DFT results

DFT-HSE06 run on Ag2MgCl4 [Cmmm, no. 65] finished: calculated direct gap Eg^dir = 3.04 eV
DFT-HSE06 run on Li4(PO4)F [Cc] finished: calculated direct gap Eg^dir = 8.12 eV
DFT-r2SCAN run on LuMnN2 [I-42d] finished: calculated direct gap Eg^dir = 0.32 eV
r2SCAN+U+rVV10 run on Mn4AsCl5 [P-1, no. 2] finished: calculated direct gap Eg^dir = 2.39 eV